DFT results

GGA-PBE gives hexagonal tin titanium oxide SnTiO2 (P-6, hexagonal) a mass density of 5.625 g/cc, an average nearest-neighbor distance ⟨d_NN⟩ of 2.118 Å, a lattice parameter along the a axis of 5.963 Å, a lattice parameter c of 5.710 Å and an average distance from the Sn site to its first coordination shell of 2.724 Å.

GGA-PBEsol predicts that monoclinic palladium gold indium antimonide Pd2Au3In2Sb3 (P2/m, monoclinic) has a mass density of 11.05 g/cc, an average nearest-neighbor distance ⟨d_NN⟩ of 2.777 Å, a lattice parameter along the a axis of 6.309 Å, a cell length b of 3.299 Å, a lattice parameter c of 10.29 Å and a lattice angle β of the conventional cell of 101.1 deg.

GGA-PBEsol predicts that rhombohedral GePb4 (R-3m, rhombohedral) has a mass density of 8.032 g/cc, an average nearest-neighbor distance ⟨d_NN⟩ of 2.838 Å, a lattice parameter along the a axis of 4.693 Å, a lattice parameter c of 58.63 Å and a mean Pb-site bond distance (CN = 4) of 2.921 Å.

DFT-LDA gives Hf2Mo2C3N (R3m) a mass density of 11.53 g/cc, an average nearest-neighbor distance ⟨d_NN⟩ of 2.188 Å, a lattice parameter along the a axis of 3.125 Å, a lattice parameter c of 30.61 Å and a mean Mo-site bond distance (CN = 6) of 2.188 Å.

GGA-PBEsol gives monoclinic AsSbSTe2 (Pm, monoclinic) a mass density of 5.844 g/cc, an average nearest-neighbor distance ⟨d_NN⟩ of 2.655 Å, a lattice parameter along the a axis of 6.962 Å, a cell length b of 4.037 Å, a lattice parameter c of 10.08 Å and a lattice angle β of the conventional cell of 103.8 deg.

GGA-PBEsol gives trigonal zirconium titanium tungsten nitride ZrTiWN3 (P3m1, trigonal) a mass density of 9.814 g/cc, an average nearest-neighbor distance ⟨d_NN⟩ of 2.149 Å, a lattice parameter along the a axis of 3.064 Å, a lattice parameter c of 7.596 Å and a mean W-site bond distance (CN = 6) of 2.155 Å.

DFT-LDA predicts that monoclinic Ta2PVO10 (Pm, monoclinic) has a mass density of 6.784 g/cc, an average nearest-neighbor distance ⟨d_NN⟩ of 1.748 Å, a lattice parameter along the a axis of 6.234 Å, a cell length b of 3.540 Å, a lattice parameter c of 6.745 Å and a lattice angle β of the conventional cell of 96.76 deg.

GGA-PBE gives orthorhombic gallium aluminum antimonide GaAl2Sb3 (Cmcm, orthorhombic) a mass density of 4.662 g/cc, an average nearest-neighbor distance ⟨d_NN⟩ of 2.737 Å, a lattice parameter along the a axis of 4.605 Å, a cell length b of 25.48 Å, a lattice parameter c of 5.937 Å and an average distance from the Sb site to its first coordination shell of 2.787 Å.

GGA-PBEsol predicts that Pb2CGe (R3m) has a mass density of 9.757 g/cc, an average nearest-neighbor distance ⟨d_NN⟩ of 2.320 Å, a lattice parameter along the a axis of 3.294 Å, a lattice parameter c of 27.12 Å and an average distance from the Pb site to its first coordination shell of 3.041 Å.

GGA-PBEsol predicts that monoclinic copper aluminum tungsten oxide CuAlW2O8 (P2, monoclinic) has a mass density of 7.830 g/cc, an average nearest-neighbor distance ⟨d_NN⟩ of 1.878 Å, a lattice parameter along the a axis of 4.546 Å, a cell length b of 5.571 Å, a lattice parameter c of 4.909 Å and a lattice angle β of the conventional cell of 90.46 deg.

GGA-PBEsol gives hexagonal ScAlCO (P6_3mc, hexagonal) a mass density of 3.602 g/cc, an average nearest-neighbor distance ⟨d_NN⟩ of 1.950 Å, a lattice parameter along the a axis of 3.236 Å, a lattice parameter c of 10.16 Å and a mean Sc-site bond distance (CN = 6) of 2.244 Å.

GGA-PBEsol predicts that monoclinic indium scandium oxide InScO3 (C2/m, monoclinic) has a mass density of 5.476 g/cc, an average nearest-neighbor distance ⟨d_NN⟩ of 2.050 Å, a lattice parameter along the a axis of 11.96 Å, a cell length b of 3.213 Å, a lattice parameter c of 6.823 Å and a lattice angle β of the conventional cell of 106.0 deg.